Simulation summary

Compound, Symmetry, Method, B_0 [GPa]
monoclinic CaMg3O12Si4, C2, r2SCAN meta-GGA, 104
tetragonal AuKO, I4/mmm, r2SCAN+rVV10, 38